formula, case, theory, remark, ΔE_rxn (electronic) [eV], "ΔG_rxn (200 °C, each gas at 1 bar) [eV]", "ΔG_rxn (300 °C, each gas at 1 bar) [eV]", "ΔG_rxn (400 °C, each gas at 1 bar) [eV]"
reaction Ir(EtCp)(chd)(g) + 3/16 chd(g) → Ir(s) + cyclo[C(CHCH3)CHCHCHCH](g) + C6H6(g) + 9/8 CH4(g), "chd: 1,3-cyclohexadiene", RPBE//rev-vdW-DF2, "this method missed its lab check, putting depositions too far uphill", -1.20, -2.87, -3.18, -3.50
the reaction MoHCp(CO)3(g) + 1/2 (CH3)2NNH2(g) → Mo(s) + CpH(g) + 1/4 CH2CHCCH(g) + 1/2 CH3NCH2(g) + 3/2 CO2(g) + 1/2 HCN(g), -, rev-vdW-DF2, "this method missed its lab check, putting depositions too far uphill", 0.78, -0.78, -1.09, -1.40
the reaction TaF5(g) + 5 [Al(CH3)2Cl]2(g) → Ta(s) + 5 Al(CH3)2F(g) + 5 Al(CH3)Cl2(g) + 5 CH3(g), -, RPBE//rev-vdW-DF2, "this method missed its lab check, putting depositions too far uphill", 12.37, 4.39, 2.90, 1.43
the reaction 7/3 IrAl(s) + IrCl(CO)3(g) → Al2O3(s) + 10/3 Ir(s) + 3 C(s) + 1/6 [AlCl3]2(g), -, optB88-vdW//rev-vdW-DF2, "this method missed its lab check, putting depositions too far uphill", -9.43, -7.97, -7.68, -7.39
reaction Ru(CO)5(g) + 6 AlH3(N(CH3)3)(g) → RuAl6(s) + 6 N(CH3)3(g) + 5 CO(g) + 9 H2(g), -, r2SCAN+rVV10//rev-vdW-DF2, "this method missed its lab check, putting depositions too far uphill", 1.45, -6.87, -8.47, -10.08
the reaction Ni(PF3)4(g) + 2 SiH3Cl(g) → NiSi2(s) + 4 PF3(g) + 2 H2(g) + 2 HCl(g), -, RPBE//rev-vdW-DF2, "this method missed its lab check, putting depositions too far uphill", 1.86, -1.71, -2.38, -3.04
net ALD reaction W(C₆H₆)₂(g) + 2 SiH₄(g) → WSi₂(s) + 4 H₂(g) + 2 C₆H₆(g), -, RPBE//rev-vdW-DF2, "this method missed its lab check, putting depositions too far uphill", -3.83, -5.57, -5.91, -6.26
reaction Ti(CH3)Cl3(g) + 2 SiCl4(g) + 6 H2(g) → TiSi2(s) + CH4(g) + 11 HCl(g), -, optB88-vdW//rev-vdW-DF2, "this method missed its lab check, putting depositions too far uphill", 8.00, 5.97, 5.52, 5.09
reaction Co(CO)₄(g) + 2/3 Si₃H₈(g) → CoSi₂(s) + 4 CO(g) + 8/3 H₂(g), -, r2SCAN+rVV10//rev-vdW-DF2, "this method missed its lab check, putting depositions too far uphill", 0.71, -2.32, -2.89, -3.45
reaction Co(iPr-dad)2(g) → Co(s) + 10/3 CH3CHCH2(g) + 4 HCN(g) + 2 CH4(g), "iPr-dad: 1,4-diisopropyl-1,4-diazabutadiene", r2SCAN+rVV10//rev-vdW-DF2, "this method missed its lab check, putting depositions too far uphill", 7.05, -0.40, -1.79, -3.17
reaction Ru(acac)3(g) + 15 SiHCl3(g) → RuSi(s) + 15/2 SiCl4(g) + 13/2 SiCl2(g) + 15/2 C2H2(g) + 7/2 H2(g) + 2 HCl(g) + 6 H2O(g), acac: acetylacetonate, r2SCAN+rVV10//rev-vdW-DF2, "this method missed its lab check, putting depositions too far uphill", 30.08, 16.91, 14.39, 11.88
reaction 3 Rh(acac)(CO)2(g) + 2 Si2H6(g) → Rh3Si4(s) + 3 CH3CCH(g) + 3 CH2CO(g) + 6 CO(g) + 9/2 H2(g) + 3 H2O(g), acac: acetylacetonate, r2SCAN+rVV10//rev-vdW-DF2, "this method missed its lab check, putting depositions too far uphill", 8.15, -2.61, -4.65, -6.67